r2SCAN with HSE06's shift gives amorphous Ge46Ga12Sb11Se31 (remark: a learned potential made the glass) a refractive index at 1550 nm of 4.309.

r2SCAN with HSE06's shift predicts that amorphous Sb60Te29S11 (remark: a learned potential made the glass) has a refractive index at 1550 nm of 5.250.

r2SCAN with HSE06's shift gives amorphous germanium-antimony-tellurium (17 at.% Ge, 48 at.% Sb and 35 at.% Te) (remark: a learned potential made the glass) a refractive index at 1550 nm of 5.834.

r2SCAN with HSE06's shift predicts that amorphous arsenic-tellurium-selenium (31 at.% As, 5 at.% Te and 64 at.% Se) (remark: a learned potential made the glass) has a refractive index at 1550 nm of 2.855.